GaAl3N4 (#8), nitrogen vacancy (VN), site 2a at 0.44 0 0.76, in the growth that favours it most by r²SCAN with HSE06 band edges => formation energy with Fermi level at valence band top (charge +3) -1.44 eV, formation energy with Fermi level at valence band top (charge +2) -0.80 eV, formation energy with Fermi level at valence band top (charge +1) -0.08 eV, formation energy with Fermi level at valence band top (charge 0) 3.78 eV, formation energy with Fermi level at valence band top (charge -1) 8.07 eV, formation energy with Fermi level at valence band top (charge -2) 13.07 eV
ferroelectric LiTaO3 (R3c), Zr on Li's site, in the growth that favours it most by r²SCAN with HSE06 band edges => formation energy with Fermi level at valence band top (charge +3) -11.64 eV, formation energy with Fermi level at valence band top (charge +1) -2.03 eV
Fr3Lu(PO4)2 (#164), interstitial hydrogen (H_i), in the growth that favours it most by r²SCAN with HSE06 band edges => formation energy with Fermi level at valence band top (charge +1) -1.71 eV, formation energy with Fermi level at valence band top (charge 0) 3.20 eV, formation energy with Fermi level at valence band top (charge -1) 6.99 eV
tetragonal SiS2, titanium incorporated on the silicon sublattice (TiSi), in the growth that favours it most by r²SCAN with HSE06 band edges => formation energy with Fermi level at valence band top (charge +2) 1.56 eV, formation energy with Fermi level at valence band top (charge +1) 0.95 eV, formation energy with Fermi level at valence band top (charge 0) 1.01 eV, formation energy with Fermi level at valence band top (charge -1) 3.85 eV, formation energy with Fermi level at valence band top (charge -2) 8.13 eV
dolomite CaMg(CO3)2 (#148), calcium vacancy (VCa), in the growth that favours it most by r²SCAN with HSE06 band edges => formation energy with Fermi level at valence band top (charge +2) 3.22 eV, formation energy with Fermi level at valence band top (charge -1) 4.82 eV, formation energy with Fermi level at valence band top (charge -2) 7.59 eV
AuPS4 (#2), chlorine incorporated on the sulfur sublattice (ClS), site 2i at 0.33 0.97 0.83, in the growth that favours it most by r²SCAN+rVV10 with HSE06 band edges => formation energy with Fermi level at valence band top (charge +1) 0.43 eV, formation energy with Fermi level at valence band top (charge 0) 1.01 eV, formation energy with Fermi level at valence band top (charge -1) 2.45 eV
Ca(N3)2 (#70), carbon incorporated on the nitrogen sublattice (CN), site 16g at 0.12 0.12 0.5, in equilibrium with the phases into which the crystal would decompose by r²SCAN with HSE06 band edges (remark: further charges may be stable) => formation energy with Fermi level at valence band top (charge 0) 1.89 eV, formation energy with Fermi level at valence band top (charge -1) 4.27 eV
Cd2Si2AsP3 (#5), aluminum incorporated on the silicon sublattice (AlSi), in the growth that favours it most by r²SCAN with HSE06 band edges => formation energy with Fermi level at valence band top (charge 0) 1.20 eV, formation energy with Fermi level at valence band top (charge -1) 1.23 eV